Computed values

- a shorted capacitor of polar (Pca21) Hf0.5Zr0.5O2 (001) between RuAl(110) electrodes, 8 cation planes thick, ordered alloy, CsCl-type RuAl strained to fit the film, abrupt single-domain model, polarization counted from cubic fluorite, with 1/2 O removed and 1/2 N added for each outermost cation at its top interface, polarized toward the top interface: r2SCAN+rVV10 (remark: the same calculation in HSE06 missed its lab check) electron SBH at the interface on the tail side of the polarization vector 1.63 eV, electron barrier Φe at the interface with positive bound polarization charge 1.66 eV, Schottky barrier for holes ΦBp (P away from the contact) 2.98 eV, hole barrier Φh at the interface with positive bound polarization charge 2.95 eV
- a shorted capacitor of polar (Pca21) Hf0.5Zr0.5O2 (001) between N-ended TiN(111) electrodes, 8 cation planes thick, ordered alloy, rock-salt TiN strained to fit the film, abrupt single-domain model, polarization counted from cubic fluorite, with 1/2 O added and 1/2 H added for each outermost cation at its top interface, polarized away from the top interface: HSE06 band edges on the r2SCAN+rVV10 line-up (remark: this method missed its lab check; an electrode reconstructed) electron SBH at the interface on the tail side of the polarization vector 3.73 eV, electron barrier Φe at the interface with positive bound polarization charge 4.81 eV, Schottky barrier for holes ΦBp (P away from the contact) 2.09 eV, hole barrier Φh at the interface with positive bound polarization charge 1.01 eV
- shorted metal-ferroelectric-metal structure of Pca2_1 ZrO2(111) with Ru(0001) as top and bottom electrodes, 6 cation planes thick, hcp Ru strained to fit the film, abrupt single-domain model, polarization counted from cubic fluorite, with 1/2 O removed and 1/2 N added for each outermost cation at its top interface, polarized away from the top interface: PBEsol with a finer k-mesh on r2SCAN+rVV10 geometries (remark: the same calculation in HSE06 missed its lab check) electron SBH at the interface on the tail side of the polarization vector 1.32 eV, electron barrier Φe at the interface with positive bound polarization charge 1.58 eV, Schottky barrier for holes ΦBp (P away from the contact) 2.49 eV, hole barrier Φh at the interface with positive bound polarization charge 2.24 eV
- a shorted capacitor of wurtzite Al0.67Sc0.33N (0001) between Mo(110) electrodes, 8 cation planes thick, ordered alloy with zigzag chains of the rarer cation, bcc Mo strained to fit the film, single domain, with 1/3 F added for each outermost cation at its top interface, polarized away from the top interface: HSE06 band edges on the r2SCAN+rVV10 line-up (remark: this method missed its lab check; an interface reacted) electron SBH at the interface on the tail side of the polarization vector 1.43 eV, electron barrier Φe at the interface with positive bound polarization charge 1.73 eV, Schottky barrier for holes ΦBp (P away from the contact) 2.74 eV, hole barrier Φh at the interface with positive bound polarization charge 2.44 eV
- (0001)-oriented wurtzite AlN between shorted (111)-oriented platinum electrodes, 8 cation planes thick, fcc Pt strained to fit the film, abrupt single-domain model, with 2/3 N added for each outermost cation at its top interface, polarized toward the top interface: TASK on r2SCAN+rVV10 geometries (remark: the same calculation in HSE06 missed its lab check; an electrode reconstructed) electron SBH at the interface on the tail side of the polarization vector 4.41 eV, electron barrier Φe at the interface with positive bound polarization charge 4.15 eV, Schottky barrier for holes ΦBp (P away from the contact) 1.59 eV, hole barrier Φh at the interface with positive bound polarization charge 1.85 eV
- shorted metal-ferroelectric-metal structure of Pca2_1 Hf0.5Zr0.5O2(111) with Ru(0001) as top and bottom electrodes, 6 cation planes thick, ordered alloy, hcp Ru strained to fit the film, abrupt single-domain model, polarization counted from cubic fluorite, with Ge in place of all the outermost cations at its top interface, polarized away from the top interface: RPBE on r2SCAN+rVV10 geometries (remark: the same calculation in HSE06 missed its lab check) electron SBH at the interface on the tail side of the polarization vector 2.22 eV, electron barrier Φe at the interface with positive bound polarization charge 1.82 eV, Schottky barrier for holes ΦBp (P away from the contact) 1.82 eV, hole barrier Φh at the interface with positive bound polarization charge 2.21 eV
- FE KNbO3 (tetragonal, P4mm, (001) orientation) contacted on both sides by TiN(001) electrodes shorted together, 16 cation planes thick, ending in NbO2 below and KO above, rock-salt TiN strained to fit the film, started as one domain, polarized toward the top interface, polarity named as it started: r2SCAN+rVV10 (remark: the same calculation in HSE06 missed its lab check; the electrode is strained by up to 6.0%; the film split into two opposed domains, so its polarization and field are only means; carriers spilled into the film in r2SCAN+rVV10, so barriers and fields reflect a pinned band edge, not the interface; rough, as the potential in the film isn't linear) electron SBH at the interface on the tail side of the polarization vector -0.31 eV, electron barrier Φe at the interface with positive bound polarization charge -0.62 eV, Schottky barrier for holes ΦBp (P away from the contact) 2.23 eV, hole barrier Φh at the interface with positive bound polarization charge 2.54 eV
- shorted capacitor of wurtzite Al0.67Sc0.33N (0001) on Pt(111) and under W-ended WN(0001), 8 cation planes thick, ordered alloy with zigzag chains of the rarer cation, fcc Pt and NiAs-type WN strained to fit the film, abrupt single-domain model, polarized toward the top interface: PBEsol on r2SCAN+rVV10 geometries (remark: the same calculation in HSE06 missed its lab check) electron SBH at the interface on the tail side of the polarization vector 1.50 eV, electron barrier Φe at the interface with positive bound polarization charge 1.21 eV, Schottky barrier for holes ΦBp (P away from the contact) 1.25 eV, hole barrier Φh at the interface with positive bound polarization charge 1.54 eV
- shorted metal-ferroelectric-metal structure of Pca2_1 Hf0.5Zr0.5O2(001) with W(110) as top and bottom electrodes, 8-cation-plane ordered-alloy film, bcc W electrodes strained to the film's in-plane lattice, abrupt monodomain model, P referenced to cubic fluorite, top electrode's interfacial plane replaced by Pt, polarization directed toward the top interface: RPBE on r2SCAN+rVV10 geometries (remark: the same calculation in HSE06 missed its lab check; an electrode reconstructed) electron SBH at the interface on the tail side of the polarization vector 1.55 eV, electron barrier Φe at the interface with positive bound polarization charge 2.87 eV, Schottky barrier for holes ΦBp (P away from the contact) 2.66 eV, hole barrier Φh at the interface with positive bound polarization charge 1.34 eV
- a shorted capacitor of polar (Pca21) Hf0.5Zr0.5O2 (001) on Ti-ended TiN(111) and under Pd(111), 8 cation planes thick, ordered alloy, rock-salt TiN and fcc Pd strained to fit the film, abrupt single-domain model, polarization counted from cubic fluorite, polarized toward the top interface: RPBE on r2SCAN+rVV10 geometries (remark: the same calculation in HSE06 missed its lab check; the top electrode is strained by up to 5.4%) electron SBH at the interface on the tail side of the polarization vector 1.08 eV, electron barrier Φe at the interface with positive bound polarization charge 3.13 eV, Schottky barrier for holes ΦBp (P away from the contact) 3.15 eV, hole barrier Φh at the interface with positive bound polarization charge 1.10 eV
- shorted capacitor of tetragonal (P42/nmc) ZrO2 (100) between O-ended RuO2(100) electrodes, 8 cation planes thick, clamped to the polar phase's lattice, pseudocubic indices, fourfold axis in the plane along the polar phase's long axis, rutile RuO2 strained to fit the film, single domain: r2SCAN+rVV10 (remark: the same calculation in HSE06 missed its lab check; an electrode reconstructed; an interface reacted; sensitive to spin) electron barrier height averaged over both interfaces 2.70 eV, mean Schottky barrier for holes at the two interfaces 1.91 eV
- a shorted capacitor of wurtzite AlN (0001) between Ru(0001) electrodes, 8 cation planes thick, hcp Ru strained to fit the film, abrupt single-domain model, with 1/3 H added for each outermost cation at its top interface, polarized away from the top interface: PBEsol on r2SCAN+rVV10 geometries (remark: the same calculation in HSE06 missed its lab check; sensitive to the k-mesh) electron SBH at the interface on the tail side of the polarization vector 2.57 eV, electron barrier Φe at the interface with positive bound polarization charge 2.72 eV, Schottky barrier for holes ΦBp (P away from the contact) 1.66 eV, hole barrier Φh at the interface with positive bound polarization charge 1.51 eV
- a shorted capacitor of wurtzite Zn0.67Mg0.33O (0001) between Zr-ended ZrN(111) electrodes, 8 cation planes thick, ordered alloy with zigzag chains of the rarer cation, rock-salt ZrN strained to fit the film, single domain: PBEsol on r2SCAN+rVV10 geometries (remark: the same calculation in HSE06 missed its lab check; an interface reacted; carriers spilled into the film in r2SCAN+rVV10, so barriers and fields reflect a pinned band edge, not the interface) electron SBH at the interface on the tail side of the polarization vector -0.31 eV, electron barrier Φe at the interface with positive bound polarization charge -0.90 eV, Schottky barrier for holes ΦBp (P away from the contact) 1.92 eV, hole barrier Φh at the interface with positive bound polarization charge 2.52 eV
- shorted capacitor of wurtzite AlN (0001) on Pt(111) and under Ti-ended TiN(111), 8 cation planes thick, fcc Pt and rock-salt TiN strained to fit the film, abrupt single-domain model, polarized away from the top interface: RPBE on r2SCAN+rVV10 geometries (remark: the same calculation in HSE06 missed its lab check) electron SBH at the interface on the tail side of the polarization vector 1.86 eV, electron barrier Φe at the interface with positive bound polarization charge 3.06 eV, Schottky barrier for holes ΦBp (P away from the contact) 2.52 eV, hole barrier Φh at the interface with positive bound polarization charge 1.32 eV
- short-circuited TiN(111)/ZrO2(001)/TiN(111) capacitor with a polar Pca2_1 film and Ti-terminated electrodes, 8 cation planes thick, rock-salt TiN strained to fit the film, abrupt single-domain model, polarization counted from cubic fluorite, with 1/2 O removed and 1/2 F added for each outermost cation at its top interface, polarized away from the top interface: LDA on r2SCAN+rVV10 geometries (remark: the same calculation in HSE06 missed its lab check; a band edge is near the Fermi level in r2SCAN+rVV10, so carriers may spill into the film; electrons in the film probably pin an interface's barrier) electron SBH at the interface on the tail side of the polarization vector 0.61 eV, electron barrier Φe at the interface with positive bound polarization charge 0.25 eV, Schottky barrier for holes ΦBp (P away from the contact) 3.22 eV, hole barrier Φh at the interface with positive bound polarization charge 3.58 eV
- shorted metal-ferroelectric-metal structure of Pca2_1 ZrO2(001) with W(110) as top and bottom electrodes, 8 cation planes thick, bcc W strained to fit the film, abrupt single-domain model, polarization counted from cubic fluorite, with 1/2 N added for each outermost cation at its top interface, polarized toward the top interface: RPBE on r2SCAN+rVV10 geometries (remark: the same calculation in HSE06 missed its lab check) electron SBH at the interface on the tail side of the polarization vector 1.34 eV, electron barrier Φe at the interface with positive bound polarization charge 1.29 eV, Schottky barrier for holes ΦBp (P away from the contact) 2.62 eV, hole barrier Φh at the interface with positive bound polarization charge 2.68 eV
- shorted metal-ferroelectric-metal structure of Pca2_1 HfO2(111) with Ru(0001) as top and bottom electrodes, 6 cation planes thick, hcp Ru strained to fit the film, abrupt single-domain model, polarization counted from cubic fluorite, with 1/2 N added for each outermost cation at its top interface, polarized away from the top interface: RPBE on r2SCAN+rVV10 geometries (remark: the same calculation in HSE06 missed its lab check) electron SBH at the interface on the tail side of the polarization vector 2.31 eV, electron barrier Φe at the interface with positive bound polarization charge 2.14 eV, Schottky barrier for holes ΦBp (P away from the contact) 2.23 eV, hole barrier Φh at the interface with positive bound polarization charge 2.39 eV
- a shorted capacitor of tetragonal (P4mm) BaTiO3 (001) between Cr(001) electrodes, 16 cation planes thick, ending in TiO2 below and BaO above, bcc Cr strained to fit the film, abrupt single-domain model, polarized away from the top interface, reached by spontaneous reversal from the opposite polarity: HSE06 band edges on the r2SCAN+rVV10 line-up (remark: this method missed its lab check; carriers spilled into the film in r2SCAN+rVV10, so barriers and fields reflect a pinned band edge, not the interface; electrons in the film probably pin an interface's barrier) electron SBH at the interface on the tail side of the polarization vector -0.10 eV, electron barrier Φe at the interface with positive bound polarization charge 0.42 eV, Schottky barrier for holes ΦBp (P away from the contact) 3.44 eV, hole barrier Φh at the interface with positive bound polarization charge 2.92 eV
- shorted metal-ferroelectric-metal structure of Pca2_1 Hf0.5Zr0.5O2(001) with Mo(110) as top and bottom electrodes, 8 cation planes thick, ordered alloy, bcc Mo strained to fit the film, single domain, polarization counted from cubic fluorite, with In in place of all the outermost cations and 1/2 O removed for each outermost cation at its top interface, polarized away from the top interface: HSE06 band edges on the r2SCAN+rVV10 line-up (remark: this method missed its lab check; an interface reacted) electron SBH at the interface on the tail side of the polarization vector 3.74 eV, electron barrier Φe at the interface with positive bound polarization charge 1.83 eV, Schottky barrier for holes ΦBp (P away from the contact) 1.90 eV, hole barrier Φh at the interface with positive bound polarization charge 3.81 eV
- (0001)-oriented wurtzite Al0.67Sc0.33N between shorted (111)-oriented platinum electrodes, 8-cation-plane film, zigzag-chain ordered alloy, fcc Pt electrodes strained in-plane to match the film, sharp interfaces, single domain, Ti monolayer in place of the interfacial Pt plane of the top electrode, P directed toward the top interface: LDA on r2SCAN+rVV10 geometries (remark: the same calculation in HSE06 missed its lab check; an electrode reconstructed) electron SBH at the interface on the tail side of the polarization vector 1.37 eV, electron barrier Φe at the interface with positive bound polarization charge 0.56 eV, Schottky barrier for holes ΦBp (P away from the contact) 1.18 eV, hole barrier Φh at the interface with positive bound polarization charge 1.99 eV
- shorted metal-ferroelectric-metal structure of Pca2_1 HfO2(001) with W(110) as top and bottom electrodes, 8 cation planes thick, bcc W strained to fit the film, abrupt single-domain model, polarization counted from cubic fluorite, with 1/2 O added for each outermost cation at its top interface, polarized away from the top interface: RPBE on r2SCAN+rVV10 geometries (remark: the same calculation in HSE06 missed its lab check) electron SBH at the interface on the tail side of the polarization vector 1.85 eV, electron barrier Φe at the interface with positive bound polarization charge 2.17 eV, Schottky barrier for holes ΦBp (P away from the contact) 2.72 eV, hole barrier Φh at the interface with positive bound polarization charge 2.41 eV
- tetragonal P4mm BaTiO3 (001) grown on a SrO-terminated SrRuO3(001) bottom electrode and capped with an Ag(001) top electrode, in short circuit, 17 cation layers ending in TiO2, cubic perovskite SrRuO3 and fcc Ag coherently strained to the film, ideal abrupt interfaces, single-domain, P ↓ spontaneously reversed from P ↑: PBEsol on r2SCAN+rVV10 geometries (remark: the same calculation in HSE06 missed its lab check; sensitive to spin; carriers spilled into the film in r2SCAN+rVV10, so barriers and fields reflect a pinned band edge, not the interface) electron SBH at the interface on the tail side of the polarization vector -0.05 eV, electron barrier Φe at the interface with positive bound polarization charge 0.01 eV, Schottky barrier for holes ΦBp (P away from the contact) 1.87 eV, hole barrier Φh at the interface with positive bound polarization charge 1.82 eV
- FE PbZr0.5Ti0.5O3 (tetragonal, P4mm, (001) orientation) contacted on both sides by TiN(001) electrodes shorted together, 17 cation planes thick, ending in PbO, ordered alloy, rock-salt TiN strained to fit the film, abrupt single-domain model: PBEsol on r2SCAN+rVV10 geometries (remark: the same calculation in HSE06 missed its lab check; the electrode is strained by up to 5.5%; sensitive to spin; a band edge is near the Fermi level in r2SCAN+rVV10, so carriers may spill into the film; electrons in the film probably pin an interface's barrier) electron SBH at the interface on the tail side of the polarization vector 0.02 eV, electron barrier Φe at the interface with positive bound polarization charge 0.46 eV, Schottky barrier for holes ΦBp (P away from the contact) 2.36 eV, hole barrier Φh at the interface with positive bound polarization charge 1.93 eV
- short-circuited RuO2(100)/Hf0.5Zr0.5O2(001)/RuO2(100) capacitor with a polar Pca2_1 film and O-terminated electrodes, 8 cation planes thick, ordered alloy, rutile RuO2 strained to fit the film, abrupt single-domain model, polarization counted from cubic fluorite, with 1 O removed for each outermost cation at its top interface, polarized away from the top interface: PBEsol with a finer k-mesh on r2SCAN+rVV10 geometries (remark: the same calculation in HSE06 missed its lab check; an electrode reconstructed; sensitive to spin) electron SBH at the interface on the tail side of the polarization vector 1.89 eV, electron barrier Φe at the interface with positive bound polarization charge 1.49 eV, Schottky barrier for holes ΦBp (P away from the contact) 2.14 eV, hole barrier Φh at the interface with positive bound polarization charge 2.54 eV